Task: estimate the DFT (PBEsol) result for the band of the O-H stretch of weakly hydrogen-bonded OH bonded to Si (one mode per cell) at the reacting site before the step O-H* + SiMe3(NMe2) → O-SiMe3* + HNMe2 on α-quartz SiO2(10-10) with a vicinal silanol density of 7.6 nm⁻² (computational cell 1.3 nm² in area).
Answer: d_avg of the bonds involved in the stretching mode 0.989 angstrom